GeSiO4 in I-4 was studied in rigid-ion Morse (force field) (remark: doubtful), where its polycrystalline shear modulus in the Voigt-Reuss-Hill approximation equals 41.09 GPa, its Young's modulus E in the Hill approximation equals 110.9 GPa, its C$_{11}$ equals 193.2 GPa, its C$_{12}$ equals 67.91 GPa, its C$_{13}$ equals 108.8 GPa and its C$_{33}$ equals 152.3 GPa.